First-principles data

Ta3Ni (P4/mmm) was studied in PET-OMat-S (machine-learned potential) (remark: without LO-TO splitting), where its highest zone-center phonon frequency equals 187 cm⁻¹.

Within GGA-PBEsol, PdTe5 (P2/m) (+1.8% shear strain between [100] and [010]) (remark: without LO-TO splitting) is found to have a highest zone-center phonon frequency of 178 cm⁻¹.